Simulation summary

* Nb3 Si3 V2 (P6_3/mcm, hexagonal): r2SCAN optical dielectric constant (real part, 633 nm) 1.6, dielectric loss factor ε″ at 633 nm wavelength 24
* In1 K3 Pb8 Rb2 (R-3m, rhombohedral): r²SCAN shifted to the HSE06 gap zero-frequency electronic refractive index 5.94, optical permittivity ε_opt 35.2, real refractive index (589 nm) 2.41, Δn(λ → ∞) 2.042, Δn(589 nm) 1.397, direct-transition absorption onset at α = 1 × 10⁴ cm⁻¹ 0.36 eV
* Tl2U2O7 (Imma): r2SCAN calculated spin-orbit-corrected direct band-gap energy 1.69 eV
* Pt2 Sn2 Y1 (P4/nmm, tetragonal): r2SCAN resistivity–mean free path product along the worst axis 15.1 ×10⁻¹⁶ Ω m²
* Mn3 Se4 Te2 (P3m1, trigonal): r²SCAN+rVV10 Fermi-level DOS including spin-orbit effects 0.34 per eV per atom
* PuBi (Fm-3m): r²SCAN+rVV10 imaginary dielectric function ε2 (interband only) at 3 eV 10, imaginary dielectric function ε2 (interband only) at 5 eV 9.6
* Sr2YCu2AlO7 (Ima2): r2SCAN band-gap shift per unit pressure 1.1 meV/GPa, calculated volume deformation potential of the band gap aV -0.14 eV, calculated rate of change of the minimum vertical gap with the natural logarithm of volume -0.23 eV, normalized volume derivative of the magnetic moment, (V/M)(dM/dV) 0.20, bulk modulus under hydrostatic loading 123 GPa
* CrVF5 (C2/c): r²SCAN+U shifted to the HSE06 gap calculated onset–gap separation (E_onset − E_gap) 0.00 eV, direct-transition absorption onset at α = 10 × 10⁴ cm⁻¹ 3.52 eV, direct absorption coefficient at 589 nm 0.00 per μm, ideal solar cell efficiency for a 0.5 μm thick absorber with direct absorption only 12.3 %
* Bi1 Mg1 Rh2 (Fm-3m, cubic): r2SCAN V/N 16.9 Å^3/atom
* Ge2 Ir1 Se2 Te2 (C2/m, monoclinic): r²SCAN+rVV10 number of 4s electrons per germanium atom in filled states 1.5, occupied Ge 4s band centre relative to EF -8.46 eV, number of 4p electrons per germanium atom in filled states 2.4, number of 5d electrons per iridium atom in filled states 8.1, occupied Ir 5d band centre relative to EF -2.93 eV, number of 5s electrons per tellurium atom in filled states 1.8
* PtS2 (R-3m): GW (G₀W₀@r²SCAN) calculated energy band gap 2.12 eV [experiment: PtS2 (P-3m1): band gap = 0.95 eV]
* C8H18N8O4S2 (P21/c): r2SCAN electronic band gap at the r2SCAN level without SOC 3.63 eV
* Co1 Hf1 Zn1 (Cmcm, orthorhombic): r2SCAN Fermi-level DOS including spin-orbit effects 0.46 per eV per atom, binding energy per atom relative to free atoms (SOC included) 4.35 eV per atom
* Rb3K3NiBr8 (R-3m): r²SCAN+U+rVV10 energy separation between the spin-up and spin-down valence band maxima 0.12 eV, opposite-spin conduction band edge above the CBM 1.13 eV
* In1 Ni1 Pd1 Y1 (F-43m, cubic): r2SCAN nearest-neighbour bond length d(Ni–In) 2.87 angstrom, nearest-neighbour bond length d(Y–Ni) 2.87 angstrom, nearest-neighbour bond length d(Y–Pd) 2.87 angstrom
* K2 Np1 Pd2 Se4 (C2/m, monoclinic): r²SCAN+rVV10 V/N 25.2 Å^3/atom
* TaWC (P3m1): r2SCAN optical dielectric constant (real part, 633 nm) 2.1, dielectric loss factor ε″ at 633 nm wavelength 21
* Sn4AsTeSe2 (P2/m): r²SCAN+rVV10 unscreened intraband plasma energy 4.19 eV, minimum Drude plasma frequency over polarization directions 3.86 eV, lowest volume plasmon energy Ep 15.47 eV, localized surface plasmon resonance quality factor −ε1/ε2 at 633 nm 0.18, percentage of solar radiation absorbed by an opaque slab 36 %, VLT (10 nm film) 9 %
* Sr2PdAu3Zn4 (P-4m2): r2SCAN CIE 1976 lightness 86, CIELAB a* (+ red, − green) 1, CIELAB b* (+ yellow, − blue) 3, C*ab 3
* Ce2C2Cl (C2/c): r2SCAN EFG Vzz (C) -3.04 ×10²¹ V/m², asymmetry parameter of the electric field gradient at C 0.62, EFG Vzz (Cl) -1.37 ×10²¹ V/m², asymmetry parameter of the electric field gradient at Cl 0.13, Cl quadrupolar coupling magnitude 2.70 MHz, position of the highest-frequency peak in the chlorine NQR spectrum 1.35 MHz
* Fe1 S6 Ta2 (Cm, monoclinic): HSE06 calculated energy band gap 1.88 eV
* Ni4 Sm1 Sn2 (I4/mcm, tetragonal): r2SCAN CIE 1976 lightness 74, CIELAB a* (+ red, − green) 3, CIELAB b* (+ yellow, − blue) 3, C*ab 4
* Ga12 Pt1 Sc4 (Im-3m, cubic): r2SCAN calculated energy gap including spin-orbit interaction 0.00 eV
* La4NiAl12 (Im-3m): r2SCAN ratio of absorption cross-section to particle volume for a small sphere suspended in water at wavelengths of 400 to 700 nm 11 μm²/μm³, ratio of absorption cross-section to particle volume for a small sphere suspended in water at wavelengths of 700 to 1350 nm 4.2 μm²/μm³